DFT results

Crystal; Symmetry; Method; Formation energy [eV/atom]
V4CrMn; P4/mmm; PET-OMat-S (machine-learned potential); -0.15
Mg2RhAl3; R-3m; r2SCAN+SOC; -0.46
Li4TiV3O8; P-1; PBE+U; -2.63
AgInSiSe4; I-4; r2SCAN; -0.53
HfSn3S8; P3m1; PET-OMat-S+D3(BJ) (machine-learned potential); -0.84
ScSb2; P4/nmm; r2SCAN; -0.59
InScPt2Ga2; P-3m1; r2SCAN; -0.80
Ag3Cu3Al; R3m; PBEsol; 0.03